## SiO2(101) (α-cristobalite, 4.9 single silanols/nm²), band of the bend of OH bonded to Hf and Si (the higher in wavenumber of 2 such; one mode per cell) at the reacting site after the step O-Hf(C5H5)(OH)2* + H2O → O-Hf(OH)3* + CpH (earlier: HfCp(NMe2)3 binds at O-H and loses NMe2 as HNMe2, then H2O replaces the grafted group's NMe2 with OH, releasing HNMe2 (twice)), in-plane cell area of 1.6 nm²
rev-vdW-DF2 results
remark: such values missed their lab check in r2SCAN+rVV10; the product may have lower forms
ν̃_harm: 1086 cm⁻¹